LaY2Cu in P4/mmm; MACE-MPA-0 (machine-learned potential); Voigt–Reuss–Hill shear modulus: 26.59 GPa; VRH Young's modulus: 66.95 GPa; elastic stiffness coefficient c11: 87.96 GPa; elastic stiffness coefficient c12: 27.72 GPa; elastic stiffness coefficient c13: 29.65 GPa; elastic stiffness coefficient c33: 68.98 GPa
monoclinic B8CrW5 in C2; MACE-MPA-0 (machine-learned potential); Voigt–Reuss–Hill shear modulus: 184.9 GPa; VRH Young's modulus: 470.5 GPa; maximum phonon frequency at Γ (simulation cell): 755.3 cm^-1; energy of mixing ΔE_mix (reference states: Cr3B4 and W3B4, both in space group Immm): 8.433 meV/atom; polycrystalline Poisson's ratio ν (Hill average): 0.272; longitudinal sound velocity vl (polycrystalline): 6.656 km s⁻¹
tetragonal Sb2SrZn in I4/mmm; PET-OMat-S (machine-learned potential); Voigt–Reuss–Hill shear modulus: 18.95 GPa; VRH Young's modulus: 48.39 GPa; elastic stiffness coefficient c11: 71.42 GPa; elastic stiffness coefficient c12: 33.59 GPa; elastic stiffness coefficient c13: 18.19 GPa; elastic stiffness coefficient c33: 51.56 GPa
monoclinic CdCu2SSiTe3 in Pc; SevenNet-l3i5+D3(BJ) (machine-learned potential); Voigt–Reuss–Hill shear modulus: 16.30 GPa; VRH Young's modulus: 44.55 GPa; maximum phonon frequency at Γ (simulation cell): 446.1 cm^-1; energy of mixing ΔE_mix (reference states: Cu2CdSiS4 and Cu2CdSiTe4, both in space group Pmn21): 23.93 meV/atom; polycrystalline Poisson's ratio ν (Hill average): 0.366; longitudinal sound velocity vl (polycrystalline): 3.694 km s⁻¹
Pd3CuAu4 in Cmmm; PET-OMAD-S (machine-learned potential); Voigt–Reuss–Hill shear modulus: 41.48 GPa; VRH Young's modulus: 115.2 GPa; maximum phonon frequency at Γ (simulation cell): 196.9 cm^-1; energy of mixing ΔE_mix (reference states: Pd3Cu5 and Pd3Au5, both in space group Cmmm): -1.118 meV/atom; polycrystalline Poisson's ratio ν (Hill average): 0.388; longitudinal sound velocity vl (polycrystalline): 3.789 km s⁻¹
Mg2ScZn in I4/mmm; MACE-MPA-0 (machine-learned potential); Voigt–Reuss–Hill shear modulus: 28.85 GPa; VRH Young's modulus: 72.09 GPa; elastic stiffness coefficient c11: 88.53 GPa; elastic stiffness coefficient c12: 15.40 GPa; elastic stiffness coefficient c13: 41.04 GPa; elastic stiffness coefficient c33: 59.73 GPa
tetragonal AgK2LiSe2 in P-4m2; r2SCAN; Voigt–Reuss–Hill shear modulus: 15.00 GPa; VRH Young's modulus: 38.52 GPa; energy of mixing ΔE_mix (reference states: KAgSe and KLiSe, both in space group P4/nmm): -2.555 meV/atom; polycrystalline Poisson's ratio ν (Hill average): 0.284; longitudinal sound velocity vl (polycrystalline): 3.605 km s⁻¹; transverse elastic wave velocity in the polycrystal: 1.978 km s⁻¹
TaMo6 in R-3; EAM (force field); Voigt–Reuss–Hill shear modulus: 115.8 GPa; VRH Young's modulus: 302.0 GPa; elastic stiffness coefficient c11: 407.4 GPa; elastic stiffness coefficient c12: 176.8 GPa; elastic stiffness coefficient c13: 182.5 GPa; elastic stiffness coefficient c33: 408.9 GPa
monoclinic Al2As3Ga in Pm; PET-MAD-S 1.6 (machine-learned potential); Voigt–Reuss–Hill shear modulus: 39.87 GPa; VRH Young's modulus: 99.81 GPa; polycrystalline Poisson's ratio ν (Hill average): 0.252; Vickers hardness (empirical model): 6.020 GPa
Ti2WCo in Cmmm; PET-OMat-S (machine-learned potential); Voigt–Reuss–Hill shear modulus: 60.75 GPa; VRH Young's modulus: 163.4 GPa; polycrystalline Poisson's ratio ν (Hill average): 0.345; longitudinal sound velocity vl (polycrystalline): 5.169 km s⁻¹; transverse elastic wave velocity in the polycrystal: 2.516 km s⁻¹; Debye temperature from elastic constants: 344.0 K
monoclinic BaGeS4Sr in P21/m; PBEsol; Voigt–Reuss–Hill shear modulus: 14.71 GPa; VRH Young's modulus: 38.83 GPa; polycrystalline Poisson's ratio ν (Hill average): 0.320
tetragonal H4NiRb2 in I4/mmm; PBEsol; Voigt–Reuss–Hill shear modulus: 7.13 GPa; VRH Young's modulus: 18.49 GPa; elastic stiffness coefficient c11: 21.87 GPa; elastic stiffness coefficient c12: 10.52 GPa; elastic stiffness coefficient c13: 10.37 GPa